Simulation summary

Calculations on Gd2YTaO7 in Cmcm with r²SCAN yield a distance to the next valence band of its spin of 0.04 eV.

Calculations on LiVCl3 in C2/m with r²SCAN+U yield a distance to the next valence band of its spin of 0.00 eV.

Calculations on CoRhF6 in P-1 with r²SCAN+U yield a distance to the next valence band of its spin of 0.01 eV.

With r²SCAN+U, we obtain for LiNiPtO4 in Imma a distance to the next valence band of its spin of 0.05 eV.

With r²SCAN, we obtain for NaMgNiIO6 in P312 a distance to the next valence band of its spin of 0.00 eV.

With r²SCAN, we obtain for TlPuO2(CO3) in P63/mmc a distance to the next valence band of its spin of 0.00 eV.

Calculations on Na2MnBr2Cl2 in Cmmm with r²SCAN+U+rVV10 yield a distance to the next valence band of its spin of 0.26 eV.

Calculations on BaLuCuFeO5 in P4mm with r²SCAN+U yield a distance to the next valence band of its spin of 0.82 eV.

With r²SCAN+rVV10, we obtain for Na2PbPuTe4 in P2/m a distance to the next valence band of its spin of 0.00 eV.

With r²SCAN+U, we obtain for KFeCr2O8 in P-3 a distance to the next valence band of its spin of 0.01 eV.

With r²SCAN+U, we obtain for SrCr(AsO4)2 in C2/m a distance to the next valence band of its spin of 0.23 eV.

With r²SCAN+U, we obtain for Li2NiZrO4 in I-4m2 a distance to the next valence band of its spin of 0.09 eV.